Calculations on Y5Os2O12 in C2/m with r²SCAN with the gap of HSE06, with independent particles yield a k (film, λ = 365 nm) of 0.06 and a refractive index n of the film at 365 nm of 2.44.
Calculations on CuNiV4O12 in C2 with r²SCAN+U yield a calculated E<sub>g</sub> (direct) of 1.12 eV.
Calculations on CuTi<sub>4</sub>Se<sub>8</sub> in F-43m with r²SCAN+rVV10 (remark: the magnetic order is undecided) yield a maximum on-site magnetic moment of 0.13 μ_B, a magnetization of 0.02 T, a magnitude of the spin polarisation of the Fermi-level density of states of 44 % and a lowest energy among non-FM spin configurations, referenced to FM of 0.0 meV per magnetic atom.
Calculations on Be<sub>2</sub>GeSiP<sub>4</sub> in I-4 with TASK yield a calculated min. direct gap minus E<sub>g</sub> (TASK mGGA) of 0.65 eV.
Calculations on scheelite-type SrMoO<sub>4</sub> with DD-RSH-CAM with spin-orbit coupling yield a calculated bandgap difference (lowest direct − fundamental, DD-RSH-CAM) of 0.00 eV.
In experiments on Pd5P2 (phase not stated), the superconducting temperature is 0.7 K. Calculations on Pd<sub>5</sub>P<sub>2</sub> in C2/c with isotropic Eliashberg theory in r²SCAN yield a T<sub>c</sub> (iso. Eliashberg, r2SCAN) of 0.6 K.
Calculations on Y<sub>5</sub>Zr<sub>3</sub>N<sub>8</sub> in R-3m with Meep, on r²SCAN yield a contrast of the reticle's dense line/space pattern of 99.8 % and a mask-induced best-focus difference between two pitches of 12.5 nm.
Calculations on Ca<sub>2</sub>AlTaO<sub>6</sub> in P2<sub>1</sub>/c with r²SCAN yield a shear modulus μ of 113 GPa and an elastic modulus of 283 GPa.